Compound, Symmetry, System, Theory, Result
knock-on displacement of Ge in Si (ε = +1.5%), -, -, VASP (LDA), displacement threshold 8.90 eV; barrier against return 0.644 eV; pair's relaxation volume -9.33 Å³
La2Ni2In, Cmmm, "(130) surface, no spin", r2SCAN, work function 3.63 eV